First-principles data

Within r²SCAN+rVV10//rev-vdW-DF2, Al(CH₃)₃(ads) → Al(CH₃)₂(ads) + CH₃(ads) on the Al-terminated (100) surface of RuAl at a CO precoverage of 11.2 nm⁻² (slab cell with a surface area of 1.07 nm²) (remark: the same calculation in rev-vdW-DF2 missed its lab check on clean surfaces' barriers; it may split as it lands; the surface itself rearranges; the layer rearranges into a higher form than its reference, and a lower one may exist; the path may rise further; only an estimate, as no saddle converged) is found to have an activation barrier from the adsorbed reactant of 3.79 eV.
a single Al atom adsorbed on Ir(100) was studied in transition-state theory on r²SCAN+rVV10 (remark: this method missed its lab check on barriers; the prefactor is assumed, and may be tenfold off), where its rate per path of exchange with a surface atom (25 °C) equals 6.1e-14 s⁻¹, its rate per path of exchange with a surface atom (100 °C) equals 1.1e-08 s⁻¹, its rate per path of exchange with a surface atom (250 °C) equals 0.011 s⁻¹ and its rate per path of exchange with a surface atom (400 °C) equals 22 s⁻¹.